According to r2SCAN+rVV10, C11H11N3O (P-1) has an electron density of states mass of 3.8 m_e, an effective density of conduction states at 300 K of 1.8e+20 per cm³, a distance to the next conduction band of 0.18 eV, a hole mass of 7.3 m_e, a hole density of states mass of 8.9 m_e and an effective density of valence states at 300 K of 6.6e+20 per cm³.

At the HSE level, RbF·2H2O (Pmc21) shows a calculated band gap of 7.09 eV.